At the PBEsol level, the Ga3 Re1 (100) surface [P4<sub>2</sub>/mnm, #136] (6.5 Å slab) shows a work function of 4.30 eV.
According to r2SCAN+SOC, the Au2 Ba5 Rh1 (010) surface [Pbam, #55] (13.4 Å slab) (remark: doubtful: the cells may differ in a second way, such as a distortion that only some of them made, so their differences needn't come from the stated change) has a work function of 2.34 eV.
At the PBEsol level, the (001) surface of Ta5NbMo6 [Immm] (13.5 Å film) shows a work function of 4.70 eV.
According to rev-vdW-DF2, I substituting for S in a sheet of S1 Te1 W1 (1 in every 12 substituted) (remark: doubtful) has a work function of 3.87 eV.
According to LDA, a (110)-oriented film of Mg1 Ti1 Zn2 (thickness of about 9 Å, with substitution of the outermost Mg by Cd) has a work function of 4.87 eV.
According to HSE06, the Al1 N1 Ta1 Ti1 (11-20) surface [P-6m2, #187] (7.5 Å slab) has a work function of 3.42 eV.
At the r2SCAN+D3(BJ)-ATM level, the C1 Nb1 V1 (010) surface [C2/m, #12] (9.0 Å slab) shows a work function of 3.38 eV.
At the PBEsol level, the (001) surface of Ir4Al [I4/m] (9.6 Å film) shows a work function of 5.36 eV.
According to r2SCAN+rVV10, the (010) surface of La3Co2Ni4 [C2/m] (5.9 Å film) has a work function of 3.26 eV.
According to LDA, the Sc1 Si1 (001) surface [Pnma, #62] (5.3 Å slab) has a work function of 3.92 eV.
At the PBEsol level, a (010)-oriented film of Mg1 P1 Pd3 (thickness ≈ 8 Å, indices referred to the ordered cell, Hg substituted for the outermost Mg) shows a work function of 4.77 eV.
At the SG4 level, a (100) film of PdCu3 (about 7 Å thick, with Li for the outermost Cu) shows a work function of 3.51 eV.
According to HSE06, the Al1 Mg2 Pd1 (0001) surface [P6<sub>3</sub>/mmc, #194] (12.9 Å slab) has a work function of 3.15 eV.
At the WC level, the Nb1 V2 (10-10) surface [P6<sub>3</sub>/mmc, #194] (8.7 Å slab) shows a work function of 3.63 eV.
According to HSE06, a (101)-oriented film of Cu2 Pd3 V1 (~13 Å thick ({301} of the parent tetragonal lattice), outermost Cu replaced by Au) has a work function of 4.63 eV.
At the r2SCAN+rVV10 level, the Ni1 Pd2 Sc3 (10-10) surface [P-3m1, #164] (11.8 Å slab) shows a work function of 3.41 eV.
At the HSE06 level, the Ba2 Sr2 Zn1 (110) surface [I4/mmm, #139] (8.7 Å slab) shows a work function of 2.52 eV.
At the optPBE-vdW level, the Ti<sub>2</sub>InN MAX phase (11-20) surface (7.6 Å slab) shows a work function of 3.78 eV.
At the HSEsol level, the Co1 Ge2 Pd1 Si2 (11-20) surface [R3m, #160] (5.9 Å slab) shows a work function of 4.91 eV.
At the r²SCAN level, a (0001)-oriented film of Hf1 Nb2 Ta2 (thickness ≈ 10 Å, indices referred to the ordered cell, Mo substituted for the outermost Ta) shows a work function of 4.20 eV.
According to rVV10, a sheet of VSnSe4 [C2/m] (1 layer) has a work function of 5.57 eV.
According to r2SCAN+rVV10, the (010) surface of La2NiAu2 [C2/m] (8.0 Å film) has a work function of 3.29 eV.
At the PBEsol level, the Be2 Hf1 (11-20) surface [P6/mmm, #191] (11.3 Å slab) shows a work function of 4.31 eV.
At the r²SCAN level, the (100) surface of CoCuAl [P21/m] (15.4 Å film) (remark: doubtful: the cells may be in different spin or electronic states, so their differences needn't come from the stated change) shows a work function of 4.45 eV.
According to r²SCAN, the Au5 Ti3 (110) surface [P4/mmm, #123] (7.2 Å slab) has a work function of 4.55 eV.
According to PBEsol, the Cu5 Rh1 (110) surface [P4/mmm, #123] (3.7 Å slab) has a work function of 4.91 eV.
According to r²SCAN, a (100)-oriented film of C5 Ta3 V2 (approx. thickness: 9 Å, orientation: {211} (parent cubic basis)) has a work function of 4.19 eV.
According to PBEsol, the (100) surface of Zr2TiN [Immm] (4.9 Å film) has a work function of 2.99 eV.
According to HSE06, the Au1 In2 La3 Mg3 (10-10) surface [P-62m, #189] (13.3 Å slab) has a work function of 2.92 eV.
According to HSE06, a (010)-oriented film of Ir2 Mn1 Te6 (~8 Å thick, indexed on the ordered crystal's axes) (remark: doubtful) has a work function of 4.90 eV.
According to PBEsol, a (100)-oriented film of Co3 Ni2 Pt4 (~8 Å thick, indexed on the ordered crystal's axes) has a work function of 4.83 eV.
At the PBEsol level, the As6 La1 Y5 (010) surface [C2/m, #12] (6.2 Å slab) shows a work function of 3.85 eV.